Calculated properties

## CuTl3P2Te2 (P-4m2)
PBEsol results
lowest ω_opt(Γ) (< 0 if imaginary): 31.62 cm^-1

## Pt2Se2ClF3 (P1), keeping the Pt2Te2ClF3 lattice
r2SCAN+rVV10 results
lowest ω_opt(Γ) (< 0 if imaginary): 54.22 cm^-1

## GaSF (R3m)
r2SCAN+D3(BJ) results
lowest ω_opt(Γ) (< 0 if imaginary): 105.3 cm^-1

## D1a WNi4, [100] axis strained uniaxially by +1%
CHGNet 0.3.0 (machine-learned potential) results
lowest ω_opt(Γ) (< 0 if imaginary): 110.6 cm^-1

## CaZn4Te5 (I-4m2)
PBEsol results
lowest ω_opt(Γ) (< 0 if imaginary): 16.07 cm^-1

## Cd3Zn3SeTe5 (P3m1), at 0.5 GPa
r²SCAN results
lowest ω_opt(Γ) (< 0 if imaginary): 19.89 cm^-1

## Sr2CuO4 (I4/mmm)
PBEsol results
lowest ω_opt(Γ) (< 0 if imaginary): 121.8 cm^-1

## CaSc2ZrO6 (R3), +2.4% shear strain between [11-20] and [0001]
PBEsol results
lowest ω_opt(Γ) (< 0 if imaginary): 171.4 cm^-1
mean high-frequency relative permittivity: 4.559
directionally averaged long-wavelength refractive index: 2.135

## 3R-MoS2, under 2 GPa
optPBE-vdW results
lowest ω_opt(Γ) (< 0 if imaginary): 278.2 cm^-1

## RhTeS2 (C2/m)
N12 results
lowest ω_opt(Γ) (< 0 if imaginary): 42.65 cm^-1

## Al3Ga2Sb2As3 (Cm), under biaxial strain of +0.5% in the (001) plane
HSE06 results
lowest ω_opt(Γ) (< 0 if imaginary): 57.92 cm^-1

## Mg3Zn2O5 (C2/m), under biaxial strain of +0.75% in the (010) plane
r²SCAN results
lowest ω_opt(Γ) (< 0 if imaginary): 136.4 cm^-1